DFT results

We ran r²SCAN+rVV10 on EtOH adsorbed on α-cristobalite SiO2(101) with 4.9 Si-CH3 per nm² (non-dissociative adsorption, θ = 0.61 nm⁻²) and found that its energy cost of deforming the surface to its adsorbed geometry is 0.03 eV, its E(adsorbate in adsorbed geometry) − E(relaxed free adsorbate) is 0.00 eV, its interaction energy between the deformed adsorbate and the deformed surface is -0.46 eV and its non-local dispersion part of the adsorption energy is -0.19 eV.
When an O atom (bonded to 1 In, 1 Ga and 1 Zn at 1.82 to 2.11 Å) in amorphous InGaZnO₄ with a low mass density of 4.75 g cm⁻³ (defect-free, melt-quenched sample 2) is calculated with LAK on r²SCAN geometries (remark: such values missed their lab check; a learned potential made the glass), the NQCC C_Q for ¹⁷O is 5.11 MHz.
When the Cl/O/Ru(0001) coadsorption system (4.0 Cl/nm² added to 1/4 ML of hcp-site O in a 2×2 pattern) (cell area 1.01 nm²) is calculated with r²SCAN+rVV10 (remark: a rebuilt layer, which a real surface needn't reach), the broken backbonds per supercell is 4.
We ran LDA on r²SCAN+rVV10 geometries on a free-standing (100) slab of monoclinic (P21/c) HfO₂ with 6 cation layers (double-sided H₂O adsorption, 2 per side per 27 Å² cell) (remark: the same calculation in r2SCAN+rVV10 missed its lab check) and found that its surface energy per unit area (mean of both faces, relative to the crystal and free H2O at 0 K) is -0.55 J m-2 and its E_ads per H₂O on the clean slab (negative if exothermic) is -2.194 eV.
We ran harmonic transition-state theory on RPBE//rev-vdW-DF2 on breakdown of HCOOH* into HCO* and OH* on an Mo(110) surface carrying a preadsorbed F layer of 10.7 atoms per nm² (A = 1.12 nm²) (remark: the layer has a lower arrangement that the search missed; the barrier may be too high, as the path starts above the reactants' lowest state; the layer rearranges into a higher form than its reference, and a lower one may exist; any barrier to entering the layer is left out) and found that its log10 of the probability of reaction per impinging gas molecule at 300 °C, provided the layer does not block it is -7.5.
When the removal of one surface atom as SiF2(g) on (2×1) Si(100) with H on every dimer atom, one each, plus 1.7 adsorbed HF per nm² (cell area 1.18 nm²) is calculated with HSE06//r²SCAN+rVV10 (remark: not checked against measurements; a rebuilt layer, which a real surface needn't reach; an upper bound), the minimum removal energy over the sites sampled, any ligands coming from the surface is 3.21 eV.
We ran DD-r²SCAN on the point defect Ir_Al in alpha-Al₂O₃ (N↑ − N↓ equivalent to 2 μB at q = -2 and 1 μB at q = -3) (remark: one charge is never the lowest (negative U); the spin is unsure; one vibration describes it poorly; from an extrapolated curve; such values missed their lab check) and found that its dimensionless Huang–Rhys coupling constant S for the defect relaxing in charge state -3 from its charge -2 geometry is 88.